Calculated properties

Compound & Case & Method & Remark & Result \\
\hline
Co + Pd system (two neutral atoms in free space) & zero of energy at infinitely separated atoms, lowest electronic state obtained & scalar-relativistic LDA & not checked against measurements & V(r = 0.7 Å) 555.1 eV; V(r = 0.8 Å) 318.4 eV; V(r = 0.9 Å) 190.2 eV; V(r = 1 Å) 116.0 eV; V(r = 1.1 Å) 70.78 eV; V(r = 1.2 Å) 42.57 eV \\
Na + Cr system (two neutral atoms in free space) & zero of energy at infinitely separated atoms, lowest electronic state obtained & scalar-relativistic CCSD(T) & not checked against measurements & V(r = 0.15 Å) 9249.3 eV; V(r = 0.2 Å) 5272.0 eV; V(r = 0.25 Å) 3300.4 eV; V(r = 0.3 Å) 2231.2 eV; V(r = 0.35 Å) 1571.1 eV; V(r = 0.4 Å) 1090.4 eV \\
Se + Zr system (two neutral atoms in free space) & zero of energy at infinitely separated atoms, lowest electronic state obtained & scalar-relativistic CCSD(T) & not checked against measurements & V(r = 1.6 Å) 10.54 eV; V(r = 1.8 Å) 0.753 eV; V(r = 2 Å) -3.438 eV; V(r = 2.2 Å) -4.753 eV \\
Fe + Hf system (two neutral atoms in free space) & zero of energy at infinitely separated atoms, lowest electronic state obtained & scalar-relativistic r2SCAN & not checked against measurements; lacks spin-orbit coupling, which matters here & V(r = 1 Å) 117.3 eV; V(r = 1.1 Å) 67.20 eV; V(r = 1.2 Å) 37.43 eV; V(r = 1.3 Å) 19.62 eV; V(r = 1.4 Å) 9.146 eV; V(r = 1.5 Å) 3.199 eV \\